With PBEsol, we obtain for a rhombohedral As1 Ga1 In1 Sb1(11$\bar{2}$0) slab in R3m (4.3 Å film) a mean nearest-neighbor separation of 2.522 angstrom, a film thickness t from the outermost nuclear positions of 3.145 angstrom and a shortest interatomic distance of 2.404 angstrom.
Calculations on the (11$\bar{2}$0) surface plane of trigonal LiInTe$_2$ (lithium indium ditelluride) in P3m1 (9.0 Å film) with PBEsol yield a mean nearest-neighbor separation of 2.702 angstrom, a film thickness t from the outermost nuclear positions of 7.785 angstrom and a shortest interatomic distance of 2.624 angstrom.